First-principles data

* VW2Mo (Fm-3m): r²SCAN interband ε2 (3 eV) 23, interband ε2 (5 eV) 22
* Pt₄B (I4₁/amd): r²SCAN interband ε2 (0.5 eV) 103, interband ε2 (0.75 eV) 61, interband ε2 (1 eV) 33, interband ε2 (1.25 eV) 23, interband ε2 (1.5 eV) 20, interband ε2 (2 eV) 15
* BaRh₅P₃ (Cmcm): r²SCAN interband ε2 (3 eV) 14, interband ε2 (5 eV) 5.9
* TiVNi (P4/nmm): r²SCAN interband ε2 (3 eV) 23, interband ε2 (5 eV) 8.8
* V₄Mn₃Ni (Pmmm): r²SCAN interband ε2 (0.5 eV) 57, interband ε2 (0.75 eV) 28, interband ε2 (1 eV) 21, interband ε2 (1.25 eV) 24, interband ε2 (1.5 eV) 24, interband ε2 (2 eV) 19
* PdGaGe (F4̄3m): r²SCAN interband ε2 (3 eV) 14, interband ε2 (5 eV) 5.3
* Y₃MgAu₂ (P4/mmm): r²SCAN interband ε2 (3 eV) 6.6, interband ε2 (5 eV) 6.1
* La₂PtIn (Cmcm): r²SCAN interband ε2 (3 eV) 7.7, interband ε2 (5 eV) 6.6
* Au₂ZnSb (R3̄m): r²SCAN interband ε2 (3 eV) 6.6, interband ε2 (5 eV) 4.8
* Mg₃TaPt₁₂ (P4/mmm): r²SCAN interband ε2 (0.5 eV) 52, interband ε2 (0.75 eV) 43, interband ε2 (1 eV) 41, interband ε2 (1.25 eV) 35, interband ε2 (1.5 eV) 30, interband ε2 (2 eV) 40
* Ti₃Co₄Sn (P4/mmm): r²SCAN interband ε2 (3 eV) 24, interband ε2 (5 eV) 9.7
* SrAl₃Si (I4mm): r²SCAN interband ε2 (3 eV) 22, interband ε2 (5 eV) 5.0
* HfZr2As2 (P4/mbm): r²SCAN interband ε2 (3 eV) 14, interband ε2 (5 eV) 9.9
* Ir3InAl2 (P4/mmm): r²SCAN interband ε2 (3 eV) 12, interband ε2 (5 eV) 8.1
* YMgSi₂ (I4₁/amd): r²SCAN interband ε2 (0.5 eV) 66, interband ε2 (0.75 eV) 41, interband ε2 (1 eV) 31, interband ε2 (1.25 eV) 29, interband ε2 (1.5 eV) 24, interband ε2 (2 eV) 21
* Pb₂CdPtO₆ (Cmmm): r²SCAN interband ε2 (3 eV) 3.7, interband ε2 (5 eV) 4.4